Simulation summary

Formula  Symmetry  System  Method  Remark  Result
Ta3SbO10  Pm  +1.5% uniaxial strain along [010]  HSE06@PBE  -  computed smallest direct gap 2.872 eV
NbMoN2  P3m1  -  PET-OMat-S (machine-learned potential)  -  lowest optical phonon at the zone centre (negative if imaginary) 90.59 cm⁻¹
YLa5O9  P3m1, #156  -  DFT-PBEsol  doubtful  hole mass (harmonic mean over directions) 2.907 m_e
ordered Si0.5Sn0.5  R3m, #160  -  AM05  -  hole mass (harmonic mean over directions) 0.106 m_e